First-principles data

* Co10AlB3 [Fm-3m]: DFT (r2SCAN) ρ 7.79 g/cc, signed distance to the hull of all other phases (positive above) 65 meV atom⁻¹, cohesion energy 5.09 eV per atom, N(EF) 0.92 per eV per atom
* Ti3Rh5 [Pbam]: r²SCAN, from the Fermi surface mean intraband plasma frequency 3.09 eV